First-principles data

| Compound | Symmetry | Case | Theory | Remark | Result |
|---|---|---|---|---|---|
| half-Heusler ScNiBi | - | Bi vacancy | r2SCAN with HSE06 band edges | - | no. of unpaired e⁻ (charge 0) 1 |
| Heusler Co2MnSi | - | dilute Mg impurity | r²SCAN | it replaces Mn | ΔH_sol at saturation 0.37 eV; volume change 1.0 Å³ per solute atom |
| YNiSi2 | No. 63 | (131) surface, terminated by Ni over Si | r²SCAN | - | mean tensile surface stress (τ_11 + τ_22)/2 1.2 N/m |
| Zn3Te2Se | Cc | F on Se's site, in the growth that favours it most | r2SCAN+rVV10 with HSE06 band edges | - | ΔH_f (E_F = E_VBM + E_g/2) 1.75 eV |
| 3C-SiC | - | Be_{i} migration, charge state +2 | r²SCAN | this method missed its lab check | E_m (3D) 2.61 eV |
| K4B10O15(OH)4 | No. 15 | - | r2SCAN with HSE06 band edges | only lower bounds | p-type doping limit above the VBM 1.34 eV; n-type pinning energy below the conduction band minimum 2.51 eV |
| Cd3BeS4 | No. 215 | Cd-site Li, in the growth regime where the defect forms most readily | r2SCAN with HSE06 band edges | - | formation energy (charge +1, Fermi level at VBM) 0.79 eV; formation energy (charge 0, Fermi level at VBM) 1.04 eV; formation energy (charge -1, Fermi level at VBM) 1.55 eV |
| Cu3VTe3Se | No. 160 | (11-20) surface, terminated by a half layer of Cu2Te2 over CuVTeSe | r²SCAN | - | surface LUMO depth below the bulk conduction band minimum 0.11 eV; mean tensile surface stress (τ_11 + τ_22)/2 0.1 N/m |